According to r²SCAN, the Ba-Pt-In-Sn compound Ba$_{2}$Pt$_{4}$InSn$_{3}$ (space group P$\bar{4}$m2) has an ε$_{2}$ at 3 eV excluding the intraband (Drude) term of 6.8 and an ε$_{2}$ at 5 eV excluding the intraband (Drude) term of 6.8.
At the r²SCAN+rVV10 level, the Ca-Ni-Rh compound Ca$_{2}$NiRh (space group R3m) shows an ε$_{2}$ at 0.5 eV excluding the intraband (Drude) term of 30, an ε$_{2}$ at 0.75 eV excluding the intraband (Drude) term of 26, an ε$_{2}$ at 1 eV excluding the intraband (Drude) term of 25, an ε$_{2}$ at 1.25 eV excluding the intraband (Drude) term of 17, an ε$_{2}$ at 1.5 eV excluding the intraband (Drude) term of 14 and an ε$_{2}$ at 2 eV excluding the intraband (Drude) term of 16.
At the r²SCAN level, yttrium iridium carbide (YIrC$_{2}$) (space group Amm2) shows an ε$_{2}$ at 3 eV excluding the intraband (Drude) term of 11 and an ε$_{2}$ at 5 eV excluding the intraband (Drude) term of 7.9.
According to r²SCAN+rVV10, AuLa$_{4}$Se$_{2}$S (space group P2/m) has an ε$_{2}$ at 0.5 eV excluding the intraband (Drude) term of 41, an ε$_{2}$ at 0.75 eV excluding the intraband (Drude) term of 32, an ε$_{2}$ at 1 eV excluding the intraband (Drude) term of 26, an ε$_{2}$ at 1.25 eV excluding the intraband (Drude) term of 18, an ε$_{2}$ at 1.5 eV excluding the intraband (Drude) term of 13 and an ε$_{2}$ at 2 eV excluding the intraband (Drude) term of 4.3.
At the r²SCAN level, the Zr-Mo-Zn compound Zr$_{6}$MoZn$_{5}$ (space group Cmmm) shows an ε$_{2}$ at 3 eV excluding the intraband (Drude) term of 21 and an ε$_{2}$ at 5 eV excluding the intraband (Drude) term of 8.0.
According to r²SCAN, YCoIr (space group Imma) has an ε$_{2}$ at 3 eV excluding the intraband (Drude) term of 15 and an ε$_{2}$ at 5 eV excluding the intraband (Drude) term of 8.1.
According to r²SCAN, Hf3TiC4 (space group Pm-3m) has an ε$_{2}$ at 3 eV excluding the intraband (Drude) term of 12 and an ε$_{2}$ at 5 eV excluding the intraband (Drude) term of 10.
At the r²SCAN level, Cu4Ag (space group P4/nmm) shows an ε$_{2}$ at 3 eV excluding the intraband (Drude) term of 5.3 and an ε$_{2}$ at 5 eV excluding the intraband (Drude) term of 5.8.
According to r²SCAN, silver zinc germanide (Ag$_{4}$Zn$_{8}$Ge) (space group Pmm2) has an ε$_{2}$ at 0.5 eV excluding the intraband (Drude) term of 118, an ε$_{2}$ at 0.75 eV excluding the intraband (Drude) term of 53, an ε$_{2}$ at 1 eV excluding the intraband (Drude) term of 46, an ε$_{2}$ at 1.25 eV excluding the intraband (Drude) term of 35, an ε$_{2}$ at 1.5 eV excluding the intraband (Drude) term of 26 and an ε$_{2}$ at 2 eV excluding the intraband (Drude) term of 19.
According to r²SCAN, barium palladium boride (BaPd$_{12}$B$_{6}$) (space group R$\bar{3}$m) has an ε$_{2}$ at 0.5 eV excluding the intraband (Drude) term of 63, an ε$_{2}$ at 0.75 eV excluding the intraband (Drude) term of 39, an ε$_{2}$ at 1 eV excluding the intraband (Drude) term of 35, an ε$_{2}$ at 1.25 eV excluding the intraband (Drude) term of 30, an ε$_{2}$ at 1.5 eV excluding the intraband (Drude) term of 26 and an ε$_{2}$ at 2 eV excluding the intraband (Drude) term of 17.
At the r²SCAN level, GaY$_{4}$AsSe$_{2}$ (space group P2/m) shows an ε$_{2}$ at 3 eV excluding the intraband (Drude) term of 7.7 and an ε$_{2}$ at 5 eV excluding the intraband (Drude) term of 7.2.
According to r²SCAN, the La-Ga-Al compound La$_{6}$GaAl$_{2}$ (space group Immm) has an ε$_{2}$ at 3 eV excluding the intraband (Drude) term of 8.9 and an ε$_{2}$ at 5 eV excluding the intraband (Drude) term of 4.8.
At the r²SCAN level, the Nb-Mn-Rh compound NbMn$_{3}$Rh$_{4}$ (space group P4/mmm) shows an ε$_{2}$ at 3 eV excluding the intraband (Drude) term of 19 and an ε$_{2}$ at 5 eV excluding the intraband (Drude) term of 12.
At the r²SCAN level, the Sc-Cu-Sn compound ScCu$_{4}$Sn (space group F$\bar{4}$3m) shows an ε$_{2}$ at 0.5 eV excluding the intraband (Drude) term of 21, an ε$_{2}$ at 0.75 eV excluding the intraband (Drude) term of 20, an ε$_{2}$ at 1 eV excluding the intraband (Drude) term of 11, an ε$_{2}$ at 1.25 eV excluding the intraband (Drude) term of 19, an ε$_{2}$ at 1.5 eV excluding the intraband (Drude) term of 90 and an ε$_{2}$ at 2 eV excluding the intraband (Drude) term of 28.
According to r²SCAN, potassium palladium phosphide (KPd$_{2}$P$_{2}$) (space group C2/m) has an ε$_{2}$ at 0.5 eV excluding the intraband (Drude) term of 0.58, an ε$_{2}$ at 0.75 eV excluding the intraband (Drude) term of 2.2, an ε$_{2}$ at 1 eV excluding the intraband (Drude) term of 5.1, an ε$_{2}$ at 1.25 eV excluding the intraband (Drude) term of 4.3, an ε$_{2}$ at 1.5 eV excluding the intraband (Drude) term of 3.6 and an ε$_{2}$ at 2 eV excluding the intraband (Drude) term of 11.
At the r²SCAN level, tantalum niobium aluminum boride (Ta$_{2}$NbAlB$_{8}$) (space group P6/mmm) shows an ε$_{2}$ at 0.5 eV excluding the intraband (Drude) term of 85, an ε$_{2}$ at 0.75 eV excluding the intraband (Drude) term of 46, an ε$_{2}$ at 1 eV excluding the intraband (Drude) term of 31, an ε$_{2}$ at 1.25 eV excluding the intraband (Drude) term of 25, an ε$_{2}$ at 1.5 eV excluding the intraband (Drude) term of 29 and an ε$_{2}$ at 2 eV excluding the intraband (Drude) term of 19.